Computed values

According to rev-vdW-DF2, Cu_3 on Si(111) terminated with 1 ML CH₃, counted as one CH₃ per top Si atom (lowest-energy structure found, unreacted with the surface) (remark: the same calculation in r2SCAN+rVV10 missed its lab check; an atom lies within the surface; may include a change of the surface itself; the lowest form lies wholly beneath the top layer; a much lower form may have been missed; rests on an intact structure that is metastable against reacting with the surface; the flat form may be barely stable, or a saddle; the flat form isn't level) has an energy gain per atom on clustering of isolated adatoms (positive if clustering is favourable) of 0.11 eV and a reaction energy for cluster(N) → cluster(N−1) + isolated adatom, all adsorbed of 0.26 eV.
At the r2SCAN+rVV10 level, the In_6 cluster on a 1T-PtSe₂ monolayer (lowest-energy structure found, unreacted with the surface) (remark: this method missed its lab check) shows an energy gain per atom on clustering of isolated adatoms (positive if clustering is favourable) of 0.23 eV, a reaction energy for cluster(N) → cluster(N−1) + isolated adatom, all adsorbed of 0.48 eV, a binding energy per atom relative to free atoms (positive = bound) of 2.05 eV, a dissociation energy into adsorbed 4-atom and 2-atom clusters of 0.68 eV and a dissociation energy into adsorbed 3-atom and 3-atom clusters of 0.87 eV.
At the HSE06+D3(BJ)//r2SCAN+rVV10 level, a 6-atom titanium cluster supported on β-Si₃N₄(101̄0) bearing 4.5 NH₂ and 4.5 NH per square nanometre (lowest-energy structure found, unreacted with the surface) (remark: the same calculation in r2SCAN+rVV10 missed its lab check; may include a change of the surface itself; rests on an intact structure that is metastable against reacting with the surface) shows an energy gain per atom on clustering of isolated adatoms (positive if clustering is favourable) of 1.29 eV, a binding energy per atom relative to free atoms (positive = bound) of 2.75 eV and a dissociation energy into adsorbed 4-atom and 2-atom clusters of 2.43 eV.
According to HSE06+D3(BJ)//r2SCAN+rVV10, a 6-atom Au cluster on the hydroxylated m-HfO₂ (1̄11) surface, with terminal and bridging OH coverages of 2.3 and 2.3 nm⁻² (lowest-energy structure found, unreacted with the surface) (remark: the same calculation in r2SCAN+rVV10 missed its lab check; rests on an intact structure that is metastable against reacting with the surface; the flat form isn't level) has an energy gain per atom on clustering of isolated adatoms (positive if clustering is favourable) of 1.42 eV, a binding energy per atom relative to free atoms (positive = bound) of 2.42 eV and a dissociation energy into adsorbed 4-atom and 2-atom clusters of 0.39 eV.
According to r2SCAN+rVV10, the Sb_5 cluster on α-Al₂O₃(0001) hydroxylated with 15.3 bridging OH per nm² (lowest-energy structure found, unreacted with the surface) (remark: this method missed its lab check) has an energy gain per atom on clustering of isolated adatoms (positive if clustering is favourable) of 1.82 eV, a reaction energy for cluster(N) → cluster(N−1) + isolated adatom, all adsorbed of 1.19 eV, a binding energy per atom relative to free atoms (positive = bound) of 2.27 eV and a dissociation energy into adsorbed 3-atom and 2-atom clusters of 1.77 eV.
At the GGA-PBEsol level, a 5-atom Bi cluster on Ag(111) (lowest form found, unreacted with the surface) (remark: the same calculation in r2SCAN+rVV10 missed its lab check) shows an energy gain per atom on clustering of isolated adatoms (positive if clustering is favourable) of 0.44 eV, a reaction energy for cluster(N) → cluster(N−1) + isolated adatom, all adsorbed of 0.37 eV, a binding energy per atom relative to free atoms (positive = bound) of 3.24 eV and a dissociation energy into adsorbed 3-atom and 2-atom clusters of 0.41 eV.
According to GGA-PBEsol, manganese cluster (n = 5) on a bare RuO₂(110) substrate (lowest-energy structure found, unreacted with the surface) (remark: the same calculation in r2SCAN+rVV10 missed its lab check; rests on an intact structure that is metastable against reacting with the surface; the slab's magnetism may be an artefact) has an energy gain per atom on clustering of isolated adatoms (positive if clustering is favourable) of 0.17 eV, a reaction energy for cluster(N) → cluster(N−1) + isolated adatom, all adsorbed of 0.25 eV, a binding energy per atom relative to free atoms (positive = bound) of 4.14 eV and a dissociation energy into adsorbed 3-atom and 2-atom clusters of 0.26 eV.
According to GGA-PBEsol, 3-atom rhenium cluster on the (111) surface of rhodium (lowest-energy structure found, unreacted with the surface) (remark: the same calculation in r2SCAN+rVV10 missed its lab check) has an energy gain per atom on clustering of isolated adatoms (positive if clustering is favourable) of 0.88 eV, a reaction energy for cluster(N) → cluster(N−1) + isolated adatom, all adsorbed of 1.78 eV, a per-atom energy with the bulk metal as zero of 1.81 eV and a binding energy per atom relative to free atoms (positive = bound) of 6.97 eV.
At the r2SCAN+rVV10 level, the Ru_n cluster (n = 5) on silylated α-cristobalite SiO₂(101) (OSiMe3 coverage 2.4 nm⁻², OH coverage 2.4 nm⁻²) (lowest-energy structure found, unreacted with the surface) (remark: this method missed its lab check; may include a change of the surface itself; an atom lies within the surface; rests on an intact structure that is metastable against reacting with the surface) shows an energy gain per atom on clustering of isolated adatoms (positive if clustering is favourable) of 2.44 eV, a reaction energy for cluster(N) → cluster(N−1) + isolated adatom, all adsorbed of 3.32 eV, a per-atom energy with the bulk metal as zero of 3.31 eV, a binding energy per atom relative to free atoms (positive = bound) of 3.36 eV and a dissociation energy into adsorbed 3-atom and 2-atom clusters of 4.32 eV.
At the HSE06+D3(BJ)//r2SCAN+rVV10 level, a 2-atom Fe cluster on bare AlN(10-10) (lowest form found, unreacted with the surface) (remark: the same calculation in r2SCAN+rVV10 missed its lab check) shows an energy gain per atom on clustering of isolated adatoms (positive if clustering is favourable) of -0.05 eV, a reaction energy for cluster(N) → cluster(N−1) + isolated adatom, all adsorbed of -0.09 eV and a binding energy per atom relative to free atoms (positive = bound) of 2.41 eV.
At the GGA-PBEsol level, platinum cluster (n = 6) on a bare RuAl(110) substrate (lowest-energy structure found, unreacted with the surface) (remark: the same calculation in r2SCAN+rVV10 missed its lab check; a larger cell may hold a lower, longer shape) shows an energy gain per atom on clustering of isolated adatoms (positive if clustering is favourable) of 0.30 eV, a reaction energy for cluster(N) → cluster(N−1) + isolated adatom, all adsorbed of 0.49 eV, a per-atom energy with the bulk metal as zero of 0.04 eV, a dissociation energy into adsorbed 4-atom and 2-atom clusters of 0.88 eV and a dissociation energy into adsorbed 3-atom and 3-atom clusters of 0.37 eV.
At the GGA-PBEsol level, 3-atom Co cluster on the clean buckled-dimer Ge(100)-p(2×2) surface (lowest-energy isomer located, incl. any surface reaction) (remark: the same calculation in r2SCAN+rVV10 missed its lab check; may include a change of the surface itself; an atom lies within the surface; includes the cost of raising sunken adatoms to the surface; it reacts with the surface, and a lower structure may well be missing) shows an energy gain per atom on clustering of isolated adatoms (positive if clustering is favourable) of 0.04 eV.
According to GGA-PBEsol, Mn_6/ML-MoTe₂ (ML = monolayer) (lowest-energy structure found, unreacted with the surface) (remark: the same calculation in r2SCAN+rVV10 missed its lab check; an atom lies within the surface; includes the cost of raising sunken adatoms to the surface; rests on an intact structure that is metastable against reacting with the surface; its magnetic state differs between methods) has an energy gain per atom on clustering of isolated adatoms (positive if clustering is favourable) of -1.03 eV and a reaction energy for cluster(N) → cluster(N−1) + isolated adatom, all adsorbed of -0.78 eV.
At the r2SCAN+rVV10 level, zinc cluster (n = 4) on a bare InP(110) substrate (lowest-energy structure found, unreacted with the surface) (remark: this method missed its lab check; the intact adatom is only metastable; the flat form isn't level) shows an energy gain per atom on clustering of isolated adatoms (positive if clustering is favourable) of 0.00 eV.
At the RPBE level, a 6-atom Ru cluster on θ-TaN(0001), with a full layer of NH in the places of the next N (lowest form found, unreacted with the surface) (remark: the same calculation in r2SCAN+rVV10 missed its lab check; the intact adatom is only metastable; rests on an intact structure that is metastable against reacting with the surface; an idealized termination) shows an energy gain per atom on clustering of isolated adatoms (positive if clustering is favourable) of 1.66 eV.
According to HSE06+D3(BJ)//r2SCAN+rVV10, a 2-atom W cluster on bare rutile TiO2(110) (lowest form found, unreacted with the surface) (remark: the same calculation in r2SCAN+rVV10 missed its lab check; rests on an intact structure that is metastable against reacting with the surface; the program warned about an electronic state; depends on the slab's thickness) has an energy gain per atom on clustering of isolated adatoms (positive if clustering is favourable) of 1.33 eV and a reaction energy for cluster(N) → cluster(N−1) + isolated adatom, all adsorbed of 2.67 eV.